Task: estimate the LDA result for ZnNbF6 (space group P312, no. 149).
Answer: N(E) within ~0.2 eV of E_F 1.458 states/eV per atom

Task: estimate the r2SCAN+rVV10 result for the (100) surface plane of LuScO3 (space group Pnma, no. 62) (film 11.3 angstroms in thickness).
Answer: CBM depth below vacuum 2.5 eV

Q: What does HSE give for the (110) surface of Rb2VF2Cl4 (space group C2/m) (5.6 Å film)?
A: The average nearest-neighbor distance is 2.316 Å, the height difference between the highest and lowest nuclei in the film is 3.175 Å and the separation of the closest pair of atoms is 1.777 Å.

Task: estimate the vdW-DF2 result for the (100) surface of SrAg2GaSi (space group I4mm) (6.7 Å film) (remark: doubtful: it includes the strain energy of another functional's geometry).
Answer: E_surf 0.8 J m-2

Q: What does r²SCAN give for Sc3TiIr4 (space group P4/mmm, no. 123)?
A: The formation energy is -1.1 eV/atom.

Q: What does r²SCAN give for Pd4Mg3Al (space group Im-3m, no. 229)?
A: The bulk elastic modulus is 122 GPa.

Task: estimate the GGA-PBEsol result for a (001) film of Ba4PtP (about 10 Å thick (on the ordered crystal's own axes), with Au for the outermost Pt).
Answer: workfunction 2.4 eV

Task: estimate the TM result for Cu2ZnSiSe2Te2 (space group C2, no. 5).
Answer: theoretical maximum gap around the Fermi energy 0.549 eV and theoretical E_gap (HOMO-LUMO) 0.549 eV

Task: estimate the GGA-PBEsol result for YScSi3Ge3 (space group C2/m, no. 12).
Answer: formation energy -0.5 eV/atom

Q: What does SCAN give for the neutral point defect V_Nb (next to 8 Ge and 2 Si) in Ti2Nb2Ge7Si (space group C2, no. 5) (24 atoms per supercell, pure elements as reference) (remark: doubtful: it includes the strain energy of another functional's geometry)?
A: The defect formation enthalpy ΔH_f is 2.9 eV.

Q: What does HSE give for BaSr2Si3O9 (space group R3m, no. 160)?
A: The theoretical E_gap is 6.1 eV.

Task: estimate the HSE result for the (010) surface plane of InAl3P2As2 (space group Cm, no. 8) (film 4.0 angstroms in thickness).
Answer: VBM depth below vacuum 6.2 eV

Q: What does r²SCAN give for LaPbO2Cl (space group P21/m, no. 11)?
A: The electron band mass is 0.71 m_0.

Task: estimate the r²SCAN result for the point defect C_N (next to 6 Ti) in ScTiSnN (space group P-3m1, no. 164) (1 of 8 replaced).
Answer: substitutional energy 1.3 eV

Task: estimate the r2SCAN+D3(BJ)-ATM result for mullite-type Bi2Al4O9.
Answer: formation energy -2.7 eV/atom

Q: What does HSE give for a neutral Li interstitial in MgHfTi2O7 (space group C2) (33-atom cell, from the pure elements)?
A: The defect formation enthalpy ΔH_f is -0.5 eV.

Task: estimate the vdW-DF2 result for the neutral point defect V_Se (site 1 of 5) in NbW3S3Se5 (space group Pm, no. 6) (24 atoms per supercell, pure elements as reference) (remark: doubtful: it includes the strain energy of another functional's geometry).
Answer: defect formation enthalpy ΔH_f 1.2 eV

Q: What does r2SCAN+rVV10 give for the point defect P_B in Co2B (space group I4/mcm, no. 140) (1 of 8 replaced)?
A: The substitutional energy is 0.3 eV.

Task: estimate the r2SCAN+D4 result for the neutral point defect V_As (site 2 of 3) in GaAl6P4As3 (space group R3m, no. 160) (supercell size: 42 atoms) (remark: doubtful).
Answer: net μ_spin per cell 1 μ_B

Task: estimate the r²SCAN result for the point defect Sr_Ca in CaB2H8 (space group P42/m, no. 84) (1 of 4 replaced).
Answer: lattice parameter a 6.716 Å, c-axis lattice parameter 4.438 Å, average distance from the dopant site to its 20 nearest neighbors 2.733 Å and volume change per atom 3.352 %

Q: What does PBEsol+DMFT give for a film with its surfaces parallel to the (110) planes of NiFe (~10 Å thick ({110} of the parent cubic lattice), outermost Fe replaced by Mo)?
A: The highest long-lived on-site d-electron moment in the paramagnetic (PM) phase is 1.975 μ_B and the largest instantaneous d-shell magnetic moment is 2.453 μ_B.

Q: What does HSE give for the point defect Ag_Hg in Cu2HgO4 (space group I41/a, no. 88) (1 of 4 replaced)?
A: The theoretical maximum gap around the Fermi energy is 0.886 eV, the theoretical E_gap (HOMO-LUMO) is 0.886 eV, the net μ_spin per cell is 1 μ_B and the largest on-site spin moment is 0.493 μ_B.

Task: estimate the HSE result for the (11-20) surface plane of SnGe3S2Se2 (space group R3m, no. 160) (film 3.9 angstroms in thickness).
Answer: theoretical E_gap 1.7 eV

Task: estimate the PET-MAD-S 1.6 (machine-learned potential) result for Ta8Sn (space group I4/mmm, no. 139).
Answer: bulk elastic modulus 149 GPa